First-principles data

Within RPBE ΔSCF on r2SCAN+rVV10 geometries, a surface Rh atom (bonded to 9 Rh, and to O of the adsorbate; 0.1 Å above the adsorbate-free surface's top heavy atom; one of 3 alike) beside adsorbed atomic O on clean (111) surface of rhodium (coverage 1.01 per nm²) is found to have a Rh 3d5/2 core-level binding energy relative to EF (calibrated against one experimental peak) of 307.08 eV and a Rh 3d5/2 binding energy shift relative to the substrate peak of -0.14 eV.